Simulation summary

trigonal Ga1 In1 Sb1 Se1 (P-3m1), orbitals: Ga In Sb Se by r2SCAN+rVV10 => area-normalized exfoliation energy 16.5 meV Å⁻², Ga s-projected share of the highest occupied states of the isolated monolayer 0.00 %, proportion of gallium p states at the top of the valence band of a free-standing single layer 17 %, In s-projected share of the highest occupied states of the isolated monolayer 0.00 %, proportion of indium p states at the top of the valence band of a free-standing single layer 1 %, Sb s-projected share of the highest occupied states of the isolated monolayer 0.00 %
trigonal Au1 Ge1 Nb1 O5 (P3) by PET-MAD, harmonic, on a structure that the potential relaxed and DFT didn't => lowest zone-center optical phonon frequency (MLIP, imaginary shown as negative) 66 cm^-1, highest zone-centre mode wavenumber from an ML force field neglecting LO/TO splitting 908 cm^-1, minimum phonon frequency over cell-doubling q-points with a machine-learned interatomic potential (negative values denote imaginary frequencies) 30 cm^-1, largest imaginary phonon frequency from a machine-learning potential (given as negative, 0 if none) 0 cm^-1, maximum phonon frequency (machine-learning potential) 908 cm^-1, MLIP-predicted mean phonon wavenumber 357 cm^-1
hexagonal Al1 F4 S1 Sm1 (P63/mmc) by r2SCAN+rVV10 (remark: 4f levels left out) => computed minimum direct band gap 4.26 eV
hexagonal O7 Ta2 Ti1 (P63/mmc) by r2SCAN+rVV10 => net magnetization 0.00 μ_B/atom